{"formula": "the aqueous cleavage of the Hf-N bond of HfF3-NH2 (a cluster model of the oxidised surface of a nitride of Hf) by H3PO4", "case": "3 further explicit waters, etchant at 1 mol/L, a path on which the metal first binds the new group", "xc": "ωB97M-V/SMD//B3LYP-D4", "remark": "this method missed its lab check; includes the metal's uptake of water; the metal may hold too few waters", "electronic energy of the reactant complex relative to the separated reactants [kJ/mol]": -250.4, "electronic energy of the first transition state relative to the separated reactants (Hf-O forms) [kJ/mol]": -232.1, "electronic energy of the intermediate relative to the separated reactants (with the bond whole and a new group other than water on the metal) [kJ/mol]": -265.6, "electronic energy of the second transition state relative to the separated reactants (Hf-N breaks) [kJ/mol]": -224.3, "electronic energy of the product complex relative to the separated reactants [kJ/mol]": -290.6}
{"formula": "rhombohedral LaAlO3", "sg": "R-3c", "case": "N on O's site next to N on O's site, in its lowest form at each charge", "xc": "DD-r²SCAN", "remark": "rough, as the host's stress is far from linear; not checked against measurements", "pressure coefficient of the transition level's height above the valence band (+3/+2) [meV/GPa]": -28, "pressure coefficient of the transition level's depth below the conduction band (+3/+2) [meV/GPa]": 20}
{"formula": "(Y, W):HfO2, antipolar orthorhombic Pbca, Y/(all cations) = 6.25%, W/(all cations) = 3.12%", "case": "relaxed lattice parameters and positions (zero stress), one Hf29Y2WO64 SQS, no configurational averaging", "xc": "r²SCAN+rVV10", "remark": "not checked against measurements", "calculated band gap (counting any defect levels) [eV]": 3.0}
{"formula": "Ba,W-codoped polar orthorhombic Hf0.5Zr0.5O2 (Pca2₁) with 6.25% Ba and 6.25% W on the cation sites", "case": "relaxed lattice parameters and positions (zero stress), one Hf14Zr14Ba2W2O64 SQS, no configurational averaging", "xc": "HSE06", "remark": "not checked against measurements", "calculated band gap (counting any defect levels) [eV]": 4.1}
{"formula": "TiSi (titanium monosilicide)", "sg": "Pnma", "case": "magnesium diffusing by the vacancy mechanism, Si-site substitution plus Si vacancy, b < c < a cell convention, element-rich limits at the elemental phases or spontaneous vacancy onset, ignoring other compounds", "xc": "PBEsol on r²SCAN geometries", "remark": "the same calculation in r2SCAN missed its lab check; an upper bound; diffusion in real samples may be far faster", "activation energy of diffusion with equilibrium vacancies (Ti-rich) [eV]": 4.13, "activation energy of diffusion with equilibrium vacancies (Si-rich) [eV]": 5.84}
{"formula": "transfer of one hydrogen atom from NH3* to the surface, leaving NH2*, on NiAl(110) (Al/Ni-terminated, 6.4 preadsorbed NH/nm²)", "case": "A = 0.94 nm²", "xc": "harmonic transition-state theory on RPBE//rev-vdW-DF2", "log10 of the backward rate constant in s⁻¹ (300 °C, per site at unit coverages)": 4.9, "log10 of the reaction probability per collision from the gas (300 °C, if the layer doesn't block it)": -9.8}
{"formula": "reaction Ir(MeCp)(cod)* → Ir(cyclo[C(CH2)CHCHCHCH])(cod)* + H* on Ir(211) precovered with 7.7 CO per nm²", "case": "1.82 nm² cell, cod: 1,5-cyclooctadiene", "xc": "harmonic transition-state theory on RPBE//rev-vdW-DF2", "remark": "may be too fast, as any rise to the separated fragments isn't counted; the reactant is unbound in this method, so this means little", "log10 of the forward rate constant in s⁻¹ (200 °C)": 7.9, "log10 of the forward rate constant in s⁻¹ (300 °C)": 8.8, "log10 of the forward rate constant in s⁻¹ (400 °C)": 9.4}
{"formula": "indium gallium oxide (amorphous, 1 In per 5 Ga)", "case": "In atom (bonded to 5 O and 1 H; to 6 O without the defect; 1.97 Å from the defect) at an O vacancy holding one H (charge +1; as H on metal; the missing O was bonded to 1 In and 2 Ga; nearest metals Ga at 1.7 Å, In at 2.1 Å, Ga at 2.3 Å, Ga at 3.2 Å and Ga at 3.4 Å)", "xc": "r2SCAN", "remark": "such values missed their lab check, which had only other elements; a learned potential made the glass", "quadrupole coupling C_Q of ¹¹⁵In [MHz]": 345, "field-gradient asymmetry η": 0.32}
{"formula": "a-In–Ga–Zn–O with cation ratio In:Ga:Zn = 10:1:1", "case": "O atom (bonded to 2 In and 1 Zn; 3.76 Å from the defect) at an O vacancy (charge 0; the missing O was bonded to 2 In and 1 Ga; nearest metals Ga at 1.5 Å, In at 1.6 Å, In at 2.3 Å, In at 3.2 Å and In at 3.5 Å)", "xc": "HSE06 on r²SCAN geometries", "remark": "such values missed their lab check; a learned potential made the glass", "quadrupole coupling C_Q of ¹⁷O [MHz]": 4.15}
{"formula": "third intermediate in the aqueous cleavage of the Si-N bond of SiF3-N(SiH3)2 (a cluster model of silicon nitride) by acid hydrolysis with H3O⁺", "case": "6 further explicit waters, etchant at 1 mol/L, associative path; at this point: adduct", "xc": "ωB97M-V/SMD//B3LYP-D4", "Si-N Wiberg bond order (bond to the leaving group)": 0.46, "intrinsic atomic orbital charge on the central Si [e]": 1.99, "intrinsic atomic orbital charge on the leaving N [e]": -1.11, "Si-O Wiberg bond order (new bond)": 0.71}
{"formula": "amorphous In-Ga-Zn oxide (In:Ga:Zn = 1:4:1)", "case": "O atom (bonded to 2 Ga and 1 Zn; 2.58 Å from the defect) at interstitial H (charge -1; as a hydroxyl; nearest metals Ga at 2.5 Å, Zn at 2.5 Å, Ga at 2.5 Å, Ga at 2.5 Å and Ga at 2.7 Å)", "xc": "LAK on r²SCAN geometries", "remark": "such values missed their lab check; a learned potential made the glass; metals trap two of the electrons, and in HSE06 such forms are almost never as stable as charge +1; includes a lasting rearrangement of the glass", "quadrupole coupling C_Q of ¹⁷O [MHz]": 4.95}
{"formula": "cubic zinc sulfide", "case": "N_S center, total magnetization (μB): 1 for q = +2, 0 for q = +1", "xc": "HSE06", "remark": "it has rearranged away from the named sites; such energies were too low in their lab check", "vertical emission energy if radiative (electron capture at charge +2) [eV]": 2.28, "vertical photoionization energy (hole release from charge +2) [eV]": 1.10}
{"formula": "Ge(100)-(2×1), with one I on each dimer atom", "case": "etch step (*Ge)2(*GeI)GeI + H2O(g) → (*Ge)2GeI(OH) + *GeHI (H2O breaking the Ge-Ge dimer bond), 1.28 nm² cell", "xc": "transition-state theory on HSE06-D3(BJ)//r²SCAN+rVV10 with a ωB97M-V cluster correction", "remark": "r2SCAN+rVV10 missed its lab check on barriers", "log10 of the rate of crossing the barrier in s⁻¹ (from the gas at 1 Torr, per free site, 25 °C)": -31.6, "log10 of the rate of crossing the barrier in s⁻¹ (from the gas at 1 Torr, per free site, 250 °C)": -17.1, "log10 of the rate of crossing the barrier in s⁻¹ (from the gas at 1 Torr, per free site, 600 °C)": -9.2, "log10 of the rate constant of crossing the barrier in s⁻¹ (from the adsorbed state, 25 °C)": -25.5, "log10 of the rate constant of crossing the barrier in s⁻¹ (from the adsorbed state, 250 °C)": -10.0}
{"formula": "wurtzite gallium nitride", "sg": "P63mc", "case": "F_N–Mn_Ga complex, charge +2, spin 2, about Cs symmetry, nucleus: Ga with 4 N at 1.93 to 1.98 Å, 3.13 Å from the atom with the most spin, mean of 2 alike", "xc": "DD-PBE0 on HSE06 geometries", "remark": "the isotropic part lacks core polarization", "isotropic ⁶⁹Ga hyperfine coupling a [MHz]": 9.28, "axial ⁶⁹Ga hyperfine coupling b (A∥ = a + 2b) [MHz]": 0.67}
{"formula": "the reaction cyclo[CH(SiH2)CHCHCHCH]* → (Cp)* + SiH2* on Si-terminated HfSi(210) (axes b < c < a)", "xc": "harmonic transition-state theory on rev-vdW-DF2", "remark": "this method missed its lab check on barriers", "log10 of the forward rate constant in s⁻¹ (200 °C)": 9.8, "log10 of the forward rate constant in s⁻¹ (300 °C)": 10.5, "log10 of the forward rate constant in s⁻¹ (400 °C)": 11.1, "log10 of the backward rate constant in s⁻¹ (300 °C, per site at unit coverages)": 3.8}
{"formula": "Co/Si-terminated CoSi2(110): SiHOC(CH3)(CHC(CH3)(O))* -> acac* + SiH*", "case": "acac: acetylacetonate", "xc": "rev-vdW-DF2", "remark": "not checked against measurements", "reaction energy (each species adsorbed separately) [eV]": -0.24}